Simulation summary

DFT (PBE) predicts that WSSe (P-3m1) (ordering with P-3m1 symmetry, 0% of pairs unlike) (remark: doubtful: it includes the strain energy of another functional's geometry) has an energy relative to the P-6m2 ordering of -0.041 meV per atom.

DFT-LDA predicts that antiperovskite MgCCo3 (Pm-3m) (spins ferromagnetic) has a magnetization M of 0.19 Bohr magnetons per atom.

DFT (r2SCAN) predicts that TaNb5C2N4 (C2/m) (+1.6% equibiaxial strain in (010)) has a cell volume per atom of 11.2 Å³ per atom.

MACE-MPA-0 (machine-learned potential) gives MnFePtNi (P4mm) (+3% equibiaxial strain in (100)) a ΔE vs. the undeformed cell of 24.28 meV per atom and an average in-plane stress (σ_xx + σ_yy)/2 (tensile > 0) of 9.343 GPa.

DFT (PBE) predicts that BaAu4Bi2 (R-3m) has an a-axis lattice constant of 4.931 Å, a lattice parameter c of 28.01 Å, a density of 11.35 g/cm3, a mean distance to the closest neighbouring atom of 2.975 Å, a shortest Bi–X distance (X in the first shell) of 2.867 Å and a maximum distance from Bi to its first-shell neighbors of 3.034 Å.

DFT-LDA gives Mg3Zn3SSe5 (Cm) (+1.5% equibiaxial strain in (001)) a cell volume per atom of 23.8 Å³ per atom.

PBE+D3(BJ) gives AlIn (P4/mmm) a calculated band gap of 0.00 eV.

WC gives PbCaZr2O6 (I-42m) (remark: doubtful: it includes the strain energy of another functional's geometry) a formation energy from the elements of -2.94 eV per atom.

PET-MAD-S 1.6 (machine-learned potential) predicts that NaAgO (F-43m) (-2% biaxial strain in the (001) plane) has a lowest zone-centre optic mode frequency (negative when imaginary) of 148.1 1/cm.

DFT (PBEsol) gives BaAl2 (Fd-3m) a density of states within about 0.2 eV of the Fermi energy of 0.526 states/eV per atom.

DFT (r2SCAN) gives CdIn2Se4 (Ama2) (remark: doubtful: it includes the strain energy of another functional's geometry) an energy relative to the I-42m ordering of 15.44 meV per atom.

r²SCAN+rVV10 gives half-Heusler YNiBi a lowest zone-centre optic mode frequency (negative when imaginary) of 151.7 1/cm.